First-principles data

## amorphous gallium-zinc oxide (1:1 Ga:Zn), Ga atom (bonded to 4 O; 2.99 Å from the defect) at interstitial H (charge -1; as H on metal; nearest metals Zn at 1.6 Å, Zn at 1.6 Å, Ga at 2.7 Å, Ga at 3.0 Å and Ga at 3.4 Å)
LAK on r2SCAN geometries results
remark: such values missed their lab check; a learned potential made the glass; usually not the lowest form at this charge; includes a lasting rearrangement of the glass
quadrupole coupling C_Q of ⁷¹Ga: 17.2 MHz

## amorphous In-Ga-Zn-O (In:Ga:Zn = 1:2:1), Ga atom (bonded to 4 O; 3.48 Å from the defect) at an O vacancy (charge 0; the missing O was bonded to 1 In and 2 Ga; nearest metals Ga at 1.4 Å, Ga at 1.5 Å, In at 3.3 Å, In at 3.4 Å and Ga at 3.5 Å)
r2SCAN meta-GGA results
remark: such values missed their lab check; a learned potential made the glass; includes a lasting rearrangement of the glass
quadrupole coupling C_Q of ⁷¹Ga: -14.5 MHz
field-gradient asymmetry η: 0.63

## amorphous Ga-Zn oxide (Ga:Zn = 2:1), Ga atom (bonded to 4 O; to 5 O without the defect; 2.21 Å from the defect) at an O vacancy holding one H (charge +1; as H on metal; the missing O was bonded to 2 Ga and 2 Zn; nearest metals Ga at 2.2 Å, Zn at 2.4 Å, Ga at 2.4 Å, Zn at 2.6 Å and Ga at 3.5 Å)
HSE06 on r2SCAN geometries results
remark: such values missed their lab check; a learned potential made the glass
quadrupole coupling C_Q of ⁷¹Ga: -18.1 MHz

## amorphous Ga-Zn oxide (Ga:Zn = 1:2), Ga atom (bonded to 5 O at 1.86 to 2.05 Å), defect-free, quenched sample 5
HSE06 on r2SCAN geometries results
remark: such values missed their lab check; a learned potential made the glass
quadrupole coupling C_Q of ⁷¹Ga: 13.6 MHz

## amorphous Ga2O3, Ga atom (bonded to 4 O; 3.34 Å from the defect) at interstitial H (charge -1; as a hydroxyl; nearest metals Ga at 2.4 Å, Ga at 2.5 Å, Ga at 2.7 Å, Ga at 3.3 Å and Ga at 3.3 Å)
r2SCAN meta-GGA results
remark: such values missed their lab check; a learned potential made the glass; metals trap two of the electrons; includes a lasting rearrangement of the glass
quadrupole coupling C_Q of ⁷¹Ga: -19.1 MHz
field-gradient asymmetry η: 0.07

## amorphous indium-gallium oxide (1:5 In:Ga), Ga atom (bonded to 4 O; 2.89 Å from the defect) at interstitial H (charge -1; as a hydroxyl; nearest metals Ga at 2.4 Å, In at 2.6 Å, Ga at 2.7 Å, Ga at 2.9 Å and Ga at 2.9 Å)
r2SCAN meta-GGA results
remark: such values missed their lab check; a learned potential made the glass; metals trap two of the electrons, and in HSE06 such forms are almost never as stable as charge +1
quadrupole coupling C_Q of ⁷¹Ga: 29.6 MHz
field-gradient asymmetry η: 0.61

## amorphous gallium-zinc oxide (5:1 Ga:Zn), Ga atom (bonded to 4 O at 1.81 to 1.85 Å) (the 2nd highest in coupling of 3 such), defect-free, quenched sample 6
r2SCAN meta-GGA results
remark: such values missed their lab check; a learned potential made the glass
quadrupole coupling C_Q of ⁷¹Ga: -7.4 MHz
field-gradient asymmetry η: 0.61

## amorphous In-Ga-Zn oxide (In:Ga:Zn = 3:2:1), Ga atom (neighbours O at 1.83, 1.88 and 1.89 Å; H at 1.58 Å; nearest metal In at 3.07 Å; 1.58 Å from the defect) at an O vacancy holding two H (charge 0; as two H on metals; the missing O was bonded to 2 In and 2 Ga; nearest metals Ga at 1.6 Å, Ga at 1.9 Å, In at 2.9 Å, In at 3.4 Å and In at 3.5 Å)
LAK on r2SCAN geometries results
remark: such values missed their lab check; a learned potential made the glass; includes a lasting rearrangement of the glass
quadrupole coupling C_Q of ⁷¹Ga: 17.5 MHz
field-gradient asymmetry η: 0.68

## amorphous gallium-zinc oxide (1:5 Ga:Zn), Ga atom (with a share of the trapped electrons; neighbours O at 1.87, 1.91 and 1.96 Å; nearest metal Zn at 2.48 Å; 4.16 Å from the defect) at interstitial H (charge -1; as a hydroxyl; nearest metals Zn at 2.4 Å, Zn at 2.5 Å, Zn at 2.5 Å, Zn at 2.6 Å and Ga at 2.8 Å)
LAK on r2SCAN geometries results
remark: such values missed their lab check; a learned potential made the glass; metals trap two of the electrons, and in HSE06 such forms are almost never as stable as charge +1; includes a lasting rearrangement of the glass
quadrupole coupling C_Q of ⁷¹Ga: 21.5 MHz
field-gradient asymmetry η: 0.76

## amorphous In-Ga-Zn-O (In:Ga:Zn = 1:3:6), Ga atom (bonded to 4 O; 3.03 Å from the defect) at interstitial H (charge -1; as a hydroxyl; nearest metals Ga at 2.5 Å, Zn at 2.5 Å, In at 3.0 Å, In at 3.0 Å and Ga at 3.0 Å)
HSE06 on r2SCAN geometries results
remark: such values missed their lab check; a learned potential made the glass; it may ionize in a larger cell; metals trap two of the electrons, and in HSE06 such forms are almost never as stable as charge +1
quadrupole coupling C_Q of ⁷¹Ga: 17.8 MHz

## amorphous In-Ga-Zn-O (In:Ga:Zn = 1:4:1), Ga atom (neighbours O at 1.83, 1.88 and 1.96 Å; H at 1.54 Å; nearest metal Ga at 2.81 Å; 1.54 Å from the defect) at interstitial H (charge -1; as H on metal; nearest metals Ga at 1.5 Å, Ga at 2.6 Å, Ga at 2.6 Å, In at 2.9 Å and Zn at 3.2 Å)
r2SCAN meta-GGA results
remark: such values missed their lab check; a learned potential made the glass; usually not the lowest form at this charge; includes a lasting rearrangement of the glass; the sign means little, as η is near 1
quadrupole coupling C_Q of ⁷¹Ga: 31.1 MHz
field-gradient asymmetry η: 0.93

## amorphous indium-gallium oxide (1:2 In:Ga), Ga atom (neighbours O at 1.82, 1.95, 2.05 and 2.18 Å; H at 1.54 Å; nearest metal Ga at 2.74 Å; 1.54 Å from the defect) at an O vacancy holding one H (charge -1; as H on metal; the missing O was bonded to 1 In and 2 Ga; nearest metals Ga at 1.5 Å, In at 1.6 Å, Ga at 2.3 Å, Ga at 3.3 Å and In at 3.4 Å)
LAK on r2SCAN geometries results
remark: such values missed their lab check; a learned potential made the glass; metals trap two of the electrons, and in HSE06 such forms are almost never as stable as charge +1
quadrupole coupling C_Q of ⁷¹Ga: -33.8 MHz
field-gradient asymmetry η: 0.42

## amorphous In-Ga-Zn-O (In:Ga:Zn = 5:1:6), Ga atom (bonded to 5 O; 3.65 Å from the defect) at an O vacancy (charge +2; the missing O was bonded to 2 In and 2 Zn; nearest metals Zn at 2.2 Å, In at 2.2 Å, Zn at 2.6 Å, In at 2.6 Å and Ga at 3.3 Å)
LAK on r2SCAN geometries results
remark: such values missed their lab check; a learned potential made the glass
quadrupole coupling C_Q of ⁷¹Ga: 18.4 MHz

## amorphous In-Ga oxide (In:Ga = 2:1), Ga atom (bonded to 5 O; 3.99 Å from the defect) at interstitial H (charge +1; as a hydroxyl; nearest metals In at 2.6 Å, In at 2.6 Å, In at 2.8 Å, Ga at 2.8 Å and Ga at 3.0 Å)
r2SCAN meta-GGA results
remark: such values missed their lab check; a learned potential made the glass; the sign means little, as η is near 1
quadrupole coupling C_Q of ⁷¹Ga: 11.7 MHz
field-gradient asymmetry η: 0.96

## amorphous In-Ga oxide (In:Ga = 3:1), Ga atom (bonded to 4 O; to 5 O without the defect; 2.35 Å from the defect) at an O vacancy (charge 0; the missing O was bonded to 2 In and 2 Ga; nearest metals Ga at 1.7 Å, In at 2.3 Å, Ga at 2.4 Å, In at 2.5 Å and Ga at 3.5 Å)
LAK on r2SCAN geometries results
remark: such values missed their lab check; a learned potential made the glass; the structure isn't a minimum in HSE06; it may ionize in a larger cell
quadrupole coupling C_Q of ⁷¹Ga: 16.0 MHz

## amorphous In-Ga-Zn-O (In:Ga:Zn = 1:3:2), Ga atom (bonded to 4 O; 2.86 Å from the defect) at interstitial H (charge -1; as a hydroxyl; nearest metals Zn at 2.6 Å, Zn at 2.7 Å, Ga at 2.7 Å, In at 2.8 Å and Ga at 2.9 Å)
HSE06 on r2SCAN geometries results
remark: such values missed their lab check; a learned potential made the glass; metals trap two of the electrons, and in HSE06 such forms are almost never as stable as charge +1
quadrupole coupling C_Q of ⁷¹Ga: 10.2 MHz